Simulation summary

We ran AM05 on Pd2MgCa2 (Immm, orthorhombic) (+1.6% biaxial strain in the (001) plane) and found that its calculated band gap is 0.0 eV.

We ran r²SCAN on FePtPdNi5 (P4/mmm) and found that its calculated band gap is 0.0 eV.

When Ag4S3O3 (P1, triclinic) is calculated with HSE, the calculated band gap is 1.0 eV.

When Rb3FrTeSe (I212121, orthorhombic) is calculated with HSE03, the calculated band gap is 2.1 eV.

When chalcopyrite ZnSnN2 (I-42d) is calculated with HSE, the calculated band gap is 1.2 eV.

We ran DFT-LDA on Sn2As2Te5 (P-3m1, trigonal) (-2% biaxial strain in the (0001) plane) (remark: doubtful: the gap is so narrow that the bands may be crossed or inverted) and found that its calculated band gap is 0.1 eV.

We ran GGA-PBEsol on MgTe (R3m, rhombohedral) (+0.5% biaxial strain in the (0001) plane) and found that its calculated band gap is 2.3 eV. When unstrained MgTe (phase not stated) is measured, the band gap is 3.49 eV.

We ran HSE on GeSi2 (I41/amd) (at 1 GPa) and found that its calculated band gap is 1.1 eV.

We ran HSE on Co3Al2B2 (Cmmm) and found that its calculated band gap is 0.0 eV.

When HfAg2Br6 (P-31m, trigonal) is calculated with HSE06+D3, the calculated band gap is 3.3 eV.

When KHI2 (I4/mcm, tetragonal) is calculated with DD-r²SCANH, the calculated band gap is 6.0 eV.

We ran SCAN on Ga3InNP2As (Pmm2, orthorhombic) (-1.5% biaxial strain in the (001) plane) (remark: doubtful: the gap is so narrow that the bands may be crossed or inverted) and found that its calculated band gap is 0.1 eV.

We ran HSE12s on Ga2Mo2LaC (P4/mmm, tetragonal) and found that its calculated band gap is 0.0 eV.

When TiW2C2 (Immm) (on the lattice of TiNb2C2) is calculated with BEEF-vdW, the calculated band gap is 0.0 eV.

When TaTiSiC3 (P3m1) is calculated with HISS, the calculated band gap is 0.0 eV.

We ran DD-RSH-CAM on BaMgSe2 (Cmcm) and found that its calculated band gap is 3.3 eV.